Computed values

Compound, Case, Theory, Remark, Result
nickel-containing Σ = 7 (321)[-111] symmetrical tilt boundary in body-centred cubic W, 1.06 solute atoms per nm², RPBE, the same calculation in r2SCAN missed its lab check, "most negative segregation energy among the sites, from the most stable site in bulk W (negative = attractive) -1.23 eV"
gaseous Mo(CO)2(NO), name: dicarbonyl(nitrosyl)molybdenum, r2SCAN-D4//ωB97X-D3(BJ), not checked against measurements, ionization energy (adiabatic) 6.90 eV
SiO2 film on the Si(001) substrate in model 3, Si atom (bonded to 2 O at 1.63 to 1.64 Å and 2 Si at 2.28 to 2.33 Å; 1.8 Å from the defect's centre; 0.8 Å into the Si from the interface) at a regular Si-Si bond with added H (charge +1; 1.1 Å into the Si from the interface) in a stack, HSE06 hybrid DFT, "one small model of the interface; the named bond stays whole, and another breaks", ground-state intrinsic atomic orbital (IAO) charge on the silicon atom 1.06 e
SiF adlayer on the Si-terminated PtSi(011) surface (axes b < a < c), 1.58 nm² cell, rev-vdW-DF2, -, work function at a coverage of 10.1 per nm² 6.52 eV; average net Bader charge on each adsorbate at 10.1 nm^-2 0.20 e; work function at a coverage of 11.4 per nm² 6.21 eV; average net Bader charge on each adsorbate at 11.4 nm^-2 0.22 e; work function at a coverage of 12.0 per nm² 6.32 eV; average net Bader charge on each adsorbate at 12.0 nm^-2 0.20 e